Simulation summary

Na at the Σ5 (310)[001] symmetric tilt grain boundary in fcc Cu (substituting on the most compressed Cu site, one solute atom per 0.81 nm²) was studied in DFT (r2SCAN) (remark: this method missed its lab check), where its solute segregation energy, referenced to a substitutional site in bulk Cu (negative values favour segregation) equals -0.18 eV.